{"formula": "SnTiSi", "sg": "P4/nmm", "xc": "DFT (r2SCAN)", "net spin moment [μB/atom]": 0.00}